Simulation summary

r2SCAN run on HfZr4C4N in I4/mmm, (1 1 0) face, 9.3 Å slab finished: mean nearest-neighbour distance = 2.254 Å, slab thickness between the outermost nuclei = 7.063 Å, shortest interatomic distance d_min = 2.127 Å